Calculated properties

Task: estimate the PBE+U result for V2Ni2O3F9 in C2.
Answer: largest local spin magnetic moment μ_spin 1.850 Bohr magnetons

Q: What does PBE+D3 give for Ga3AlP2As2 in Pm (-0.8% biaxial strain in the (001) plane)?
A: The theoretical E_gap is 1.17 eV.

Q: What does WC give for Ru4Pt2NiAl7 in P4mm (-0.8% uniaxial strain along [110])?
A: The N(E) within ~0.4 eV of EF is 0.447 states/eV per atom.

Task: estimate the r²SCAN result for TaV4WC6 in P-6 (-1.6% biaxial strain in the (0001) plane).
Answer: mean atomic volume 9.6 Å³/atom